DFT results

| Compound | Symmetry | Case | Theory | Remark | Formation energy [eV] |
|---|---|---|---|---|---|
| SnCaBa₂Te₄ | P2/m, monoclinic | neutral Te vacancy defect (VTe) (next to 3 Ba, 2 Ca and 1 Sn), 32-atom cell, from the pure elements | r²SCAN+SOC | doubtful: it includes the strain energy of another functional's geometry | 3.87 |
| CuNi₂Co | P4/mmm, tetragonal | neutral antisite Co on the Cu sublattice (CoCu), 32-atom cell, from the pure elements | DFT-PBEsol | - | 0.21 |
| TaWS4 | R3m | neutral Ta vacancy, 24-atom cell, from the pure elements | r²SCAN+rVV10 | doubtful: it includes the strain energy of another functional's geometry | 5.73 |
| KAsS₃ | P2₁, monoclinic | neutral antisite S on the As sublattice (SAs), 30-atom cell, from the pure elements | DFT (r2SCAN) | - | 1.25 |
| AlIn₂Mg₉ | P4/mmm, tetragonal | neutral antisite Al on the In sublattice (AlIn), 48-atom cell, from the pure elements | DFT (LDA) | doubtful: it includes the strain energy of another functional's geometry | 0.52 |
| ordered ScVGe₀.₅Si₀.₅ | P4mm, tetragonal | neutral antisite Sc on the vanadium sublattice (Sc_V), 24-atom cell, from the pure elements | DFT-PBEsol | - | 0.37 |
| Sn₃Pb₄S₅Se₂ | Cm, monoclinic | neutral antisite S on the Pb sublattice (SPb) (site 1 of 4), 42-atom cell, from the pure elements | GAM | doubtful: it includes the strain energy of another functional's geometry | 2.00 |
| Cd3Se2Te | I-4m2 | neutral Te interstitial, 30-atom cell, from the pure elements | hybrid DFT (HSE06) | - | 1.75 |
| FeMn₂Ge₃ | Cmmm, orthorhombic | neutral antisite Ge on the Fe sublattice (GeFe), 36-atom cell, from the pure elements | DFT-PBEsol | - | 2.03 |
| AlLaCa₂N | P4/mmm, tetragonal | neutral Al vacancy defect (VAl), 30-atom cell, from the pure elements | r²SCAN+SOC | - | 0.82 |
| Sc₇As₂Te₂ | Imm2, orthorhombic | neutral Te vacancy defect (VTe) (7-fold site), 33-atom cell, from the pure elements | PET-OMAD-S (machine-learned potential) | - | 3.74 |
| In₃AgAuPtY₃ | P3, trigonal | neutral Y interstitial (Yᵢ), 27-atom cell, from the pure elements | hybrid DFT (HSE06) | doubtful: it includes the strain energy of another functional's geometry | 4.05 |
| HMnNiO₃ | Cmc2₁, orthorhombic | neutral Mn vacancy defect (VMn), 24-atom cell, from the pure elements | DFT-PBEsol | - | 3.74 |
| InGa3PAs3 | Pmm2 | neutral Ga vacancy (next to 4 As), 32-atom cell, from the pure elements | DFT-PBEsol | - | 3.29 |
| SrCaIr2Si2 | P4mm | neutral Ir vacancy, 24-atom cell, from the pure elements | DFT-PBEsol | - | 2.41 |
| Cu₂BaGeS₄ | P3₁21, trigonal | neutral H interstitial (Hᵢ), 24-atom cell, from the pure elements | BEEF-vdW | doubtful: it includes the strain energy of another functional's geometry | 1.14 |
| SnCd₄S₅ | I4/mmm, tetragonal | neutral S vacancy defect (VS) (next to 2 Cd and 4 Sn), 50-atom cell, from the pure elements | r²SCAN+D3(BJ)-ATM | - | 1.67 |
| Cu₂FeSr₃O₉ | P-3, trigonal | neutral Sr vacancy defect (VSr) (site 2 of 2), 45-atom cell, from the pure elements | r²SCAN+rVV10 | - | 10.27 |
| ordered In₂.₅Ga₀.₅S₄ | I-4, tetragonal | neutral Ga interstitial (Gaᵢ), 28-atom cell, from the pure elements | DFT-PBEsol | - | 0.70 |
| HgZnS2 | Pm | neutral S vacancy (site 4 of 6), 24-atom cell, from the pure elements | PET-OMAD-S (machine-learned potential) | - | 2.22 |
| CoMn₄Ti₅ | P4/mmm, tetragonal | neutral Ti vacancy defect (VTi) (site 2 of 3), 40-atom cell, from the pure elements | DFT (r2SCAN) | doubtful | 3.31 |
| Ga7P3As4 | Imm2 | neutral P-on-As antisite (site 1 of 4), 28-atom cell, from the pure elements | DFT (LDA) | doubtful: it includes the strain energy of another functional's geometry | -0.12 |
| Bi₂CuTi₄ | C2/c, monoclinic | neutral antisite Ti on the Bi sublattice (TiBi), 28-atom cell, from the pure elements | hybrid DFT (HSE06) | doubtful: it includes the strain energy of another functional's geometry | 1.60 |
| Nb₃Ta₂C₂N₃ | P3m1, trigonal | neutral Nb vacancy defect (VNb) (site 2 of 3), 40-atom cell, from the pure elements | hybrid DFT (HSE06) | doubtful: it includes the strain energy of another functional's geometry | 4.41 |